Simulation summary

When O at an interstitial site in low-density amorphous InGaZnO4, ρ = 5.53 g cm⁻³ (site whose q = 0 optimized structure is a peroxide, cation distances 1.96 Å (Zn) and 2.13 Å (In) for one O, 2.18, 2.24 and 2.33 Å (all In) for the other, n-type limit with EF at the CBM, ½O2 reservoir) is calculated with HISS (remark: a learned potential made the glass; not checked against measurements, and a related check on crystals missed; a single hole may be bound too weakly; one site in one model; includes a lasting rearrangement of the glass), the formation energy in charge state -1 is -0.45 eV.